Simulation summary

We ran DD-r2SCAN on the Zr_Si–Ge_Si center in alpha-quartz SiO2 (P3221) (spin-polarized, total moment 0 μB at charge state 0 and 1 μB at charge state -1) (remark: the same atoms are lower as another defect; the pair isn't bound at some charges; one vibration describes it poorly; from an extrapolated curve; such values missed their lab check) and found that its Huang–Rhys factor S for relaxation in charge state -1 from the geometry of charge state 0 is 150. We ran HSE06 on the V_In–Zn_In center in bixbyite In2O3 (Ia-3) (6-fold O-coordinated In site (mean distance 2.18 Å) and 6-fold O-coordinated In site (mean distance 2.19 Å), total magnetic moment 0 μB for q = -2 and 1 μB for q = -3, metastable configuration for q = -2) (remark: one charge is never the lowest (negative U); a lower electronic state was found; the pair isn't bound at some charges; one vibration describes it poorly; such values missed their lab check) and found that its Huang–Rhys factor S for relaxation in charge state -2 from the geometry of charge state -3 is 42, its 1D effective phonon energy ħΩ, charge -2, -2/-3 CCD is 58 meV and its 1D effective phonon energy ħΩ, charge -3, -2/-3 CCD is 31 meV.